Compound & Space group & Case & Functional & Formation energy from the elements [eV atom⁻¹] & experiment \\
\hline
RuAs4 & C2/m & - & r²SCAN+rVV10 & -0.2 & - \\
YHfN$_2$ & Pmmn, #59 & - & r²SCAN & -1.9 & - \\
nickel germanide (NiGe) & P6/mmm, #191 & - & r²SCAN & -0.2 & - \\
ScAlTeO$_6$ & P4$_2$nm, #102 & - & HSEsol & -2.5 & - \\
Lu$_4$Ti$_3$O$_{12}$ & P1, #1 & - & r²SCAN & -3.6 & - \\
Hf$_6$Ga$_2$O & Fm-3m, #225 & - & r²SCAN & -0.8 & - \\
cubic Laves phase LuCo2 & Fd-3m & no spin & r²SCAN & 0.0 & - \\
Cs$_4$ZnBeSn$_2$Te$_8$ & Cc, #9 & - & r²SCAN+rVV10 & -0.8 & - \\
Au3In2Ga & Cmcm & - & r²SCAN & -0.3 & - \\
Mg$_3$Al$_3$N$_5$ & R3m, #160 & - & HSE & -1.1 & - \\
PtVO$_4$ & I4$_1$md, #109 & - & r²SCAN+U & -1.6 & - \\
TlAg$_3$S$_2$ & P-3m1, #164 & - & r²SCAN & -0.2 & TlAg3S2 (phase not stated): formation enthalpy -128.4 kJ/mol, or -0.2218 eV/atom (298 K, EMF) \\
Ni$_4$Al$_3$Si$_5$ & P-43m, #215 & - & r²SCAN & -0.5 & - \\
GeSiP$_2$ & R3m, #160 & - & r²SCAN & -0.1 & - \\
Cs3GeTe3 & C2/c & - & r²SCAN+rVV10 & -1.0 & - \\
Sr4La4BeAl5HfReO24 & Cm & - & r²SCAN & -3.2 & - \\